Relaxed structures from a DFT study of Ti(CH3CH(CH3)O)4 adsorbed on Si-terminated C54-TiSi2(111) precovered with 2.8 CH3CH(CH3)O per nm²

They can include metastable forms and reference structures, such as a clean host or a free molecule. Learned potentials proposed many of the starting structures, and made any amorphous part.

A slab (C15H35O5Si64Ti32), relaxed in rev-vdW-DF2 with the first 40 atoms held:
151
Lattice="13.9682 0 0 -5.9337 13.0041 0 0 0 32.5" pbc="T T F"
Si 10.981 0.555 6
Si 1.509 2.181 6
Si 6.006 3.806 6
Si 10.502 5.432 6
Si 1.03 7.057 6
Si 5.526 8.683 6
Si -3.946 10.308 6
Si 0.551 11.934 6
Si 8.08 1.548 6.934
Si -1.392 3.174 6.934
Si 3.104 4.799 6.934
Si 7.601 6.425 6.934
Si -1.871 8.05 6.934
Si 2.625 9.676 6.934
Si 7.122 11.301 6.934
Si -2.35 12.927 6.934
Ti 13.449 0.798 7.256
Ti 3.977 2.423 7.256
Ti 8.473 4.049 7.256
Ti -0.999 5.674 7.256
Ti 3.498 7.3 7.256
Ti 7.994 8.925 7.256
Ti -1.478 10.551 7.256
Ti 3.019 12.176 7.256
Ti 6.051 0.165 8.19
Ti 10.548 1.791 8.19
Ti 1.076 3.416 8.19
Ti 5.572 5.042 8.19
Ti 10.068 6.667 8.19
Ti 0.597 8.293 8.19
Ti 5.093 9.918 8.19
Ti -4.379 11.544 8.19
Si 1.948 1.04 8.512
Si 6.445 2.666 8.512
Si 10.941 4.291 8.512
Si 1.469 5.917 8.512
Si 5.965 7.542 8.512
Si -3.506 9.168 8.512
Si 0.99 10.793 8.512
Si 5.486 12.419 8.512
Si 8.491 0.461 9.44
Si 12.996 2.067 9.442
Si 3.523 3.709 9.45
Si -1.481 6.949 9.43
Si 3.062 8.584 9.439
Si -1.933 11.829 9.438
Si 8.035 5.311 9.46
Si 7.54 10.186 9.453
Si 4.331 1.294 9.736
Si 8.839 2.922 9.716
Si -0.653 4.549 9.731
Si 3.857 6.171 9.734
Si 8.355 7.77 9.719
Si -1.131 9.426 9.694
Si 3.37 11.059 9.721
Si 7.868 12.663 9.72
Si 10.875 0.627 10.554
Si 1.487 2.304 10.588
Si 5.904 3.906 10.554
Si 0.979 7.177 10.554
Si 5.451 8.765 10.557
Si -4.037 10.415 10.553
Si 0.506 12.069 10.588
Si 10.465 5.52 10.687
Ti -3.16 8.047 11.042
Ti 6.787 1.55 11.067
Ti 11.32 3.108 11.111
Ti 1.825 4.811 11.104
Ti 6.325 6.39 11.112
Ti 1.356 9.664 11.052
Ti 5.843 11.261 11.114
Ti -3.6 12.898 11.12
Ti 13.347 0.847 11.916
Ti 8.438 4.138 11.908
Ti 3.426 7.387 11.946
Ti 7.941 8.982 11.891
Ti -1.588 10.603 11.898
Ti 3.913 2.49 11.967
Ti -1.147 5.715 12.002
Ti 2.913 12.258 11.959
Si -0.676 8.253 12.125
Si 4.817 0.11 12.191
Si 9.183 1.765 12.194
Si -0.176 3.349 12.17
Si 4.26 5.016 12.198
Si 8.812 6.622 12.188
Si 3.784 9.9 12.166
Si 8.253 11.506 12.21
Si 11.093 0.384 12.915
Si 1.552 1.659 12.932
Si 6.181 3.665 12.91
Si 1.078 6.666 12.904
Si 5.678 8.523 12.916
Si -3.837 10.114 12.926
Si 0.571 11.333 12.908
Si 10.453 4.491 13.44
O -2.352 5.76 13.718
O 2.786 2.284 13.948
O 2.373 7.225 13.908
O 1.799 11.986 13.898
H 2.642 4.243 14.602
H -1.692 7.486 14.573
H 2.871 9.107 14.584
H 7.87 0.828 14.8
H 9.804 7.462 14.807
H 9.726 1.979 14.87
O 10.683 3.813 14.944
C -2.188 6.57 14.943
C 2.514 8.16 15.029
H 0.433 8.795 15.039
H 5.523 0.101 15.13
C 2.667 3.236 15.061
C 1.745 12.792 15.12
H 0.494 3.128 15.218
H 4.82 3.212 15.313
H -0.323 5.582 15.43
H 4.498 7.367 15.385
C 10.44 6.952 15.545
H 3.833 12.333 15.488
C 10.067 2.717 15.623
H 8.123 3.674 15.736
C 1.193 8.399 15.731
C 1.389 2.98 15.841
C 0.381 12.706 15.781
H 11.983 1.744 15.877
C 3.91 3.079 15.917
C -1.275 5.845 15.917
H 9.906 6.075 15.937
C 3.576 7.581 15.946
H 0.133 11.664 16.04
C 2.865 12.283 16.009
H 1.377 1.952 16.236
H 0.819 7.471 16.184
H -1.748 4.925 16.276
H 2.675 11.235 16.289
H 3.933 2.078 16.376
C 8.862 3.216 16.412
H 3.217 6.645 16.403
H -3.351 7.651 16.377
C 11.14 2.082 16.498
H 1.339 9.136 16.536
H 6.326 0.295 16.709
H 1.33 3.678 16.69
H 3.913 3.835 16.716
H 3.816 8.295 16.748
H -1.063 6.5 16.775
H 8.377 2.385 16.948
H 2.926 12.881 16.93
H 10.743 1.216 17.046
H 11.512 2.814 17.231
H 9.176 3.966 17.155
